amorphous gallium zinc oxide with an atomic Ga:Zn ratio of 1:5, Zn atom (neighbours O at 1.93, 1.99, 2.03 and 2.05 Å; nearest metal Zn at 2.79 Å; 2.67 Å from the defect) at an O vacancy holding one H (charge 0; as H on metal; the missing O was bonded to 1 Ga and 2 Zn; nearest metals Zn at 1.8 Å, Zn at 2.1 Å, Zn at 2.7 Å, Ga at 2.7 Å and Zn at 2.8 Å); DFT-r2SCAN (remark: not checked against measurements; a learned potential made the glass; the isotropic part lacks core polarization; this form is never the stable one in HSE06); isotropic ⁶⁷Zn hyperfine coupling: 15.7 MHz; principal ⁶⁷Zn hyperfine value (smallest in size): 14.5 MHz; principal ⁶⁷Zn hyperfine value (middle in size): 15.8 MHz; principal ⁶⁷Zn hyperfine value (largest in size): 16.8 MHz
α-Al2O3 (space group R-3c), La on Al's site next to Zr on Al's site, charge -1, spin 1, about C1 symmetry, nucleus: Al with 6 O at 1.85 to 2.01 Å, 3.47 Å from the atom with the most spin; DFT-HSE06; quadrupole coupling eQVzz/h of ²⁷Al: -5.95 MHz; field-gradient asymmetry η: 0.43; net spin on the atom (in its Voronoi cell): 0.003 electrons; net s spin on the atom (in its PAW sphere): 0.002 electrons; net p spin on the atom (in its PAW sphere): 0.001 electrons; net d spin on the atom (in its PAW sphere): 0.001 electrons